Simulation summary

formula; space group; case; theory; remark; result; observed
tetragonal TaMn4Al3 intermetallic; P4/mmm, no. 123; -; AM05; -; magnetization M 0.76 Bohr magnetons per atom; -
hexagonal mercury fluoride (HgF); P6_3mc, no. 186; -; HSE06+D3(BJ); doubtful: it includes the strain energy of another functional's geometry; formation energy from the elements -0.86 eV atom⁻¹; Hg2F2 (I4/mmm): formation enthalpy = -485 kJ/mol, or -1.26 eV/atom (298 K)
rhombohedral ordered Zr0.5Ti0.5NiSi; R3m, no. 160; -; SevenNet-0+D3(BJ) (machine-learned potential); -; lowest optical phonon frequency at Γ (imaginary shown as negative) 99.31 1/cm; -
tetragonal VCrPt6 intermetallic; P4/mmm, no. 123; -; GGA-PBEsol; -; bulk modulus 269 GPa; -
BaNiO2; P3121; -; rigid-ion Morse (force field); -; bulk modulus 74 GPa; -
trigonal ZrVS2Se2; P-3m1, no. 164; ε_biax = +2% in the (0001) plane; rev-vdW-DF2; -; "a-axis length 3.599 angstrom; c-axis lattice parameter 11.65 angstrom; density 4.628 g/cc; nearest-neighbor distance averaged over all atoms 2.549 angstrom; minimum first-shell distance around Zr 2.557 angstrom; first-shell Zr bond distance (max.) 2.557 angstrom"; -
monoclinic calcium zirconium tin oxide (Ca2ZrSnO6); Pm, no. 6; -; GGA-PBEsol; -; mean first-shell distance ⟨R⟩ for the Ca site 2.387 angstrom; -
rhombohedral Pb3CdSe2Te2; R-3m, no. 166; ε_biax = -0.75% in the (11-20) plane; EV93; -; computed Eg 0.77 eV; -
Ag2TiGaO4; C2/m; -; MACE-MPA-0 (machine-learned potential); -; "elastic constant C44 26.98 GPa; highest Γ-point phonon frequency of the simulation cell 611.1 1/cm; νH 0.332; aggregate compressional wave velocity VP 5.383 km/s; polycrystalline transverse sound velocity 2.697 km/s; elastic-constant Debye temperature TD 386.9 K"; -
orthorhombic Al2OTe2; Imm2, no. 44; -; SCAN; -; hole effective mass mh* harmonically averaged over directions 1.228 m₀; -
trigonal Be3Zn3SeTe5; P3m1, no. 156; -; GGA-PBEsol; without LO-TO splitting; maximum zone-center phonon frequency (no LO-TO splitting) 512 1/cm; -
Sc3P2Bi; P63/mmc; -1.5% uniaxial strain along [0001]; r2SCAN meta-GGA; -; mean ε_trans 0.519 %; -